PBEsol predicts that hexagonal CdS (under an applied pressure of 3 GPa) (remark: doubtful) has a static dielectric constant κ of 9.1. In the lab, CdS (hexagonal, P63mc) at ambient pressure shows a static permittivity of 10 (at 1 MHz).
PBEsol gives SrFBr (No. 129) (fixed SrFCl cell) a static dielectric constant κ of 7.4.
PBEsol predicts that anatase-type ZrO2 has a static dielectric constant κ of 15.5. As measured, ZrO2 (phase not stated) has a static permittivity of 25 (gate dielectric).
PBEsol gives LaScO3 (lanthanum scandium oxide) (No. 194) ([0001] axis strained uniaxially by +2%) a static dielectric constant κ of 19.9. Experimentally, unstrained LaScO3 (Pnma) has a static permittivity of 30 (298 K).
PBEsol predicts that InGaAlP3 (indium gallium aluminum phosphide) (No. 8) has a static dielectric constant κ of 12.4.
PBEsol gives alpha-PbO2-type SnO2 (No. 60) (remark: doubtful) a static dielectric constant κ of 13.0. Measurements on SnO2 (cassiterite, P42/mnm) find a static permittivity of 14 (natural mineral, dielectric-liquid separation method).
PBE gives InAlO3 (indium aluminum oxide) (No. 194) (under an applied pressure of 9 GPa) a static dielectric constant κ of 9.8.
PBEsol predicts that Y2Si2O5Se2 (No. 139) (under an applied pressure of 4 GPa) (remark: doubtful) has a static dielectric constant κ of 14.1.